With DFT (r2SCAN), we obtain for Ba2ZrTiO6 in Fm-3m a magnetic moment of 0.0 μB per atom.

Calculations on the (10$\bar{1}$) AgCs$_2$ surface in P2$_1$/m with DFT (r2SCAN) yield a work function Φ of 1.8 eV.

Calculations on bismuth titanate in I$\bar{4}$3d with DD-RSH-CAM with spin-orbit coupling yield a calculated E$_g$^dir − E$_g$ (DD-RSH-CAM) of 0.28 eV.

With r²SCAN, harmonic, we obtain for magnesium hexafluorostannate in R$\bar{3}$ (element: Sn) a frequency of the lowest-lying optic mode at the Brillouin-zone centre (r²SCAN, imaginary taken as negative) of 111 1/cm, a r2SCAN wavenumber of the highest optical mode at Γ excluding the non-analytical term of 628 1/cm, a min. cell-doubling phonon freq. (r2SCAN, imaginary as negative) of 65 1/cm, a frequency of the leading phonon instability in r²SCAN (negative, 0 if no mode is unstable) of 0 1/cm, a highest r2SCAN phonon frequency of 667 1/cm and a r²SCAN mean phonon frequency of 304 1/cm.